DFT results

HISS run on oxygen vacancy with incorporated sulfur near the interface between amorphous Al2O3 and the amorphous InGaZnO4 beneath it, 0.2 Å deep in a-InGaZnO4, measured from interface 1 (remark: one site in one model; a metastable level in HSE06; the glass itself may hold the carrier; the same calculation in HSE06 missed its lab check) finished: thermodynamic transition level ε(+2/+1) relative to the valence band maximum of amorphous InGaZnO4 = 3.37 eV
HISS run on H-decorated O vacancy near the interface of amorphous SiO2 on amorphous InGaZnO4 (interface model 2), 0.4 Å deep in a-SiO2, measured from interface 1 (remark: one site in one model; a metastable level in HSE06; the same calculation in HSE06 missed its lab check) finished: thermodynamic transition level ε(0/-1) relative to the valence band maximum of amorphous InGaZnO4 = 3.27 eV